Computed values

According to PET-OMAD-S+D3(BJ) (machine-learned potential), Al substituting for Ge in MgGeP2 (I-42d) (1 in 8) has a substitution energy of -0.36 eV.

At the PBE level, Te substituting for As in Al2PAs (P3m1) (1 in 9) (remark: doubtful) shows a substitution energy of 1.30 eV.

According to r2SCAN, a Ga-on-Cd substitution (GaCd) in cadmium zinc selenide (CdZnSe2) (R3m) (1 in 7) (remark: doubtful: it includes the strain energy of another functional's geometry) has a substitution energy of 1.14 eV.

At the LDA level, a W-on-Mo substitution (WMo) in molybdic anhydride-II (1 in 8) (remark: doubtful: it includes the strain energy of another functional's geometry) shows a substitution energy of -0.67 eV.

At the PBEsol level, a Nb-on-Ta substitution (NbTa) in TaMoS2Se2 (P-6m2) (1 in 4) (remark: doubtful: it includes the strain energy of another functional's geometry) shows a substitution energy of 0.04 eV.

At the optB88-vdW level, a Si-on-Sn substitution (SiSn) in strontium aluminum tin hydride (SrAlSnH) (P3m1) (1 in 9) (remark: doubtful: it includes the strain energy of another functional's geometry) shows a substitution energy of 0.11 eV.

According to PBE+D3(BJ), P substituting for S (site 3 of 3) in Sn2S3Se (Imm2) (1 in 12) (remark: doubtful: it includes the strain energy of another functional's geometry) has a substitution energy of 2.32 eV.

At the PBE+D3 level, a Sb-on-Zn substitution (SbZn) in HgI2-type zinc(II) chloride (1 in 8) (remark: doubtful: it includes the strain energy of another functional's geometry) shows a substitution energy of 2.59 eV.

According to LDA, a Bi-on-Ge substitution (BiGe) (site 2 of 4) in SnSi3Ge4 (P3m1) (1 in 16) has a substitution energy of 1.19 eV.

According to PBEsol, Sn substituting for Si (8-fold site) in CsEuSi4 (Pmmm) (1 in 16) has a substitution energy of -0.21 eV.

At the PBE level, Ge substituting for Al in LaYAl2O6 (Imm2) (1 in 8) shows a substitution energy of 6.58 eV.

At the PBEsol level, a Zn-on-Ga substitution (ZnGa) (site 1 of 2) in defect chalcopyrite mercury gallium telluride (I-4) (1 in 10) shows a substitution energy of 0.54 eV.